Calculated properties

Within GGA-PBE, substitutional aluminum on the silicon site in cubic MoNiSi (F-43m, #216) (1 in 8) is found to have a lattice constant a of 5.615 Å, a mean distance from the doped site to its 4 nearest neighbours of 2.478 Å and a change in volume per atom of 0.594 %.

The (110) surface of Ba2ZnMoO6 (Fm-3m) (5.8 Å film) was studied in GGA-PBEsol (remark: doubtful: it includes the strain energy of another functional's geometry), where its surface energy equals 1.0 J/m2.

tetragonal Hf3Ge2 (P4/mbm, #127) was studied in PET-MAD-S 1.6 (machine-learned potential), where its volume equals 19 Å³/atom.

normal spinel Mg2SnO4 (Fd-3m) was studied in GGA-PBEsol, where its shear modulus (Hill average) equals 66.69 GPa, its Young's modulus (Hill average) equals 174.5 GPa, its elastic constant C11 equals 202.6 GPa, its elastic constant C12 equals 126.5 GPa and its elastic constant C44 equals 97.05 GPa.